DFT results

Task: estimate the DFT (r2SCAN) result for In at the Σ5 (210)[001] symmetric tilt grain boundary in fcc Rh (substituting on the most open Rh site, one solute atom per 0.81 nm²) (remark: this method missed its lab check).
Answer: segregation energy from a substitutional site in bulk Rh (negative if bound) -0.76 eV